compound, symmetry, case, method, remark, result
NaTa2CN2(01-13) surface, P-3m1, -, r2SCAN, -, E_vac − E_F 2.59 eV
MnB, I41/amd, (114) surface, r2SCAN, -, E_vac − E_F 4.56 eV
CuPtO2, Pmna, "temperature: 300, mass of: Pt, mass: 106.4", "Boltzmann equation in the hybrid HSE06, with Pt's mass set to 106.4", without scattering by spins, "average lattice thermal conductivity at 300 K from the Boltzmann transport equation (HSE06, mass of one element changed) 65.51 W/mK; lattice thermal conductivity along the most conductive direction at 300 K from the Boltzmann transport equation (HSE06, atomic mass of one element changed) 68.68 W/mK; phonon thermal conductivity κ_ph in the lowest-κ direction at 300 K, from the Boltzmann equation with the HSE06 hybrid functional and a modified mass for one element 61.59 W/mK; lattice thermal conductivity anisotropy ratio κ_max/κ_min at 300 K (BTE, HSE06, one element's mass changed) 1.12; isotopically pure κ_lat at 300 K (orientational average, phonon BTE, HSE06, mass substitution on one element) 67.21 W/mK; κ_L along a at 300 K (HSE06 BTE, one element's mass changed) 66.27 W/mK"
Pb2FeRuO6, R3, -, HSE06, -, total magnetic moment per atom 0.00 Bohr magnetons per atom
Bi4GeO7Te, Pmc2_1, -, r2SCAN, -, calculated band gap 0.53 eV
CuTaO3, R-3c, "element: O, hole: whole", "r2SCAN, with a whole hole", -, energy of the first inflection in the oxygen K-edge XANES in the full core-hole (FCH) approximation 531.5 eV; position of the first O K-edge XANES peak (full core hole) 532.0 eV; full-core-hole (FCH) O 1s photoabsorption cross section at the lowest-energy peak 0.885 Mb; position of the oxygen K-edge absorption maximum in the full core-hole (FCH) approximation 537.0 eV
V6GeAs, Pm-3, spin-orbit: if heavy, linear response in r2SCAN, -, electron-phonon mass enhancement parameter λ 0.90
LiTiAlB6, P6mm, -, r2SCAN, -, cell volume per atom 8.7 Å3/atom
KYHf3CN4(21-30) surface, P6_3mc, -, r2SCAN, -, surface energy per unit area 2.16 J/m²
AgZnF5, C2/c, wavelength: 193, HSE06 with independent particles, -, HSE06 absorption coefficient at 193 nm 35.95 per μm; ion-clamped IPA dielectric constant computed on HSE06 bands 3.11
InSb10Te, P3m1, -, r2SCAN+rVV10, -, total magnetic moment per atom 0.00 Bohr magnetons per atom
Zn3NF3, Pm-3m, -, HSE06, -, calculated minimum vertical gap between the valence and conduction bands 4.48 eV